compound, symmetry, method, result
NbAgIn2, P4/mmm, DFT (r2SCAN), reflectance at 450 nm 46 %; reflectance at 550 nm 46 %; reflectance at 633 nm 45 %; reflectance at 650 nm 45 %
C9H8ClN9O6, "P-1, #2", r²SCAN+rVV10, theoretical direct band gap 1.75 eV
filled skutterudite NdPt4Ge12, -, DFT (r2SCAN), number of electrons in occupied 5d states per Nd atom 2.1; E_F-referenced center of mass of the occupied Nd 5d partial DOS -2.70 eV; number of electrons in occupied 5d states per Pt atom 8.9; E_F-referenced center of mass of the occupied Pt 5d partial DOS -3.91 eV; number of electrons in occupied 4s states per Ge atom 1.5; E_F-referenced center of mass of the occupied Ge 4s partial DOS -8.27 eV
Sr2Fe2O5, Pbam, r²SCAN+U, shortest Fe–O bond length 1.89 angstrom; shortest Sr–O bond length 2.55 angstrom